Simulation summary

When a substrate-free ZrO₂ film 6 cation layers thick, cut parallel to the (001) plane of the monoclinic P21/c crystal (with 2 HCl taken up on each face per 27 Å² cell) is calculated with r2SCAN+rVV10 (remark: not checked against measurements; sensitive to the arrangement of H; the k-mesh can miss a band edge), the two-surface average ionization energy (IE) is 8.16 eV, the electron affinity referenced to the mean vacuum level of the two surfaces is 4.72 eV and the calculated bandgap energy (counting any surface states) is 3.44 eV.

We ran r2SCAN+rVV10 on a free-standing (110) slab of tetragonal (P42/nmc) HfO₂ with 8 cation layers (indexed on a 3.6 × 3.6 × 5.2 Å cell, in-plane lattice relaxed, with areas as cut, bare) (remark: the same calculation in HSE06 missed its lab check; the k-mesh can miss a band edge) and found that its mean bulk-based ionization potential (IP) of the top and bottom surfaces is 8.36 eV.

When a free-standing (111) film of 3 cation layers cut from polar orthorhombic (Pca21) Hf0.5Zr0.5O2 (polar axis c, Hf and Zr in alternate planes, with 1 × (F⁻ added on the positive face and O replaced by F on the negative face) per 45 Å² cell) is calculated with HSE06 on r2SCAN+rVV10 geometries (remark: this method missed its lab check; the k-mesh can miss a band edge), the bulk-based ionization potential (IP) of the positive polar face is 8.43 eV and the ionization energy from the bulk VBM at the negative polar surface is 8.00 eV.